Calculated properties

[r²SCAN ΔSCF on r²SCAN+rVV10 geometries] O/TiN(111) (1 ML in bulk-continuation N sites, 1/3 of the O present as OH), surface Ti atom (bonded to 3 O, and to 3 F and Mo of the adsorbate; 1.0 Å above the adsorbate-free surface's top heavy atom) beside intact adsorbed MoF6, coverage 1.08 × 10¹⁴ cm⁻² (remark: its lab check passed, but had no case like this; an idealized termination; may be in another magnetic state; a bond of the surface opens): Ti 2p3/2 chemical shift referenced to the substrate's own Ti 2p3/2 line = -0.05 eV, initial-state term of ΔE_B(Ti 2p3/2) relative to the substrate line = 1.08 eV, final-state term of ΔE_B(Ti 2p3/2) relative to the substrate peak = -1.13 eV
[r²SCAN ΔSCF on r²SCAN+rVV10 geometries] clean C54-TiSi2(001), surface Ti atom (bonded to H and 7 Si, and to C of the adsorbate; 0.1 Å below the adsorbate-free surface's top heavy atom) beside reacted Ta(NtBu)(NEt2)3 (split into C12H29N3Ta (on Si and Ti) and C4H10N (on Si and Ti)), coverage 0.64 × 10¹⁴ cm⁻² (remark: its lab check passed, but had no case like this; the thin slab distorts; the surface is metastable, as it has a lower form; other products may be lower): Ti 2p3/2 chemical shift referenced to the substrate's own Ti 2p3/2 line = 0.23 eV, initial-state term of ΔE_B(Ti 2p3/2) relative to the substrate line = 0.54 eV, final-state term of ΔE_B(Ti 2p3/2) relative to the substrate peak = -0.31 eV